First-principles data

| crystal | space group | system | theory | remark | average volume per atom [Å^3/atom] |
|---|---|---|---|---|---|
| Pd4TaW | No. 123 | - | EAM (force field) | doubtful: it relaxed to a cell whose proportions differ from the given one's by over 8% | 16.1 |
| Fe2LiIO6 | No. 146 | - | HISS | - | 11.4 |
| Ga2BP3 | P3m1 | +2.4% uniaxial strain along [0001] | PET-OMat-S (machine-learned potential) | - | 17.9 |
| SiSn | No. 156 | biaxially strained by +1.2% in the (10-10) plane | DFT (PBEsol) | - | 27.2 |
| TaSnS3Se | P3m1 | - | rVV10 | - | 22.3 |
| ZnCd3Se3Te | No. 6 | biaxially strained by -2.4% in the (010) plane | hybrid DFT (HSE06) | - | 28.3 |
| RhMnSrAs2 | No. 22 | - | SevenNet-0 (machine-learned potential) | - | 20.1 |
| Sc2CdO4 | No. 227 | - | MACE-MPA-0+D3(BJ) (machine-learned potential) | - | 13.0 |